First-principles data

Compound	Case	Theory	Remark	Result
monoclinic HfO₂	F-Nb pair (F_O–Nb_Hf), charge -1, spin 1/2, on the O site with 3 Hf at a mean 2.08 Å, about C1 symmetry, nucleus: O with 3 Hf at 2.12 to 2.20 Å and 1 Nb at 2.28 Å, 2.28 Å from the atom with the most spin	r2SCAN on HSE06 geometries	this charge is never the stable one; in a test radical the isotropic part was over 25% off the all-electron value	isotropic ¹⁷O hyperfine coupling a -2.20 MHz; axial ¹⁷O hyperfine coupling b (A∥ = a + 2b) -3.61 MHz
θ-Al₂O₃	F-Mg pair (F_O–Mg_Al), charge +1, spin 1/2, on the O site with 3 Al at a mean 1.83 Å and the Al site with 6 O at a mean 1.93 Å, about C1 symmetry, nucleus: O with 3 Al at 1.77 to 1.87 Å, 2.63 Å from the atom with the most spin	DD-PBE0 on HSE06 geometries	HSE06, which gave the structure, may spread the hole too far	isotropic ¹⁷O hyperfine coupling a -10.9 MHz; axial ¹⁷O hyperfine coupling b (A∥ = a + 2b) -8.31 MHz; quadrupole coupling eQVzz/h of ¹⁷O 4.03 MHz; net spin on the atom (in its Voronoi cell) 0.044 electrons